First-principles data

DFT (PBEsol) run on Rh2Al3P in P-4m2 finished: ΔEf = -0.63 eV per atom
DFT (r2SCAN) run on silver mercury aluminum selenide (Ag2HgAl2Se5) in No. 5 finished: ΔEf = -0.63 eV per atom